Computed values

| Compound | Space group | System | Method | Remark | Result |
|---|---|---|---|---|---|
| Cs2PtF6 | Fm-3m | - | r2SCAN meta-GGA | - | ρ 5.18 g/cm^3; formation energy ΔEcp relative to the most competing phases -70 meV/atom; E_coh per atom 3.75 eV atom⁻¹ |
| BaCeN2 | P6_3/mmc | (10-11) surface plane | r²SCAN+rVV10 | perhaps lowered by a distortion | γ_surf 1.0 J/m2 |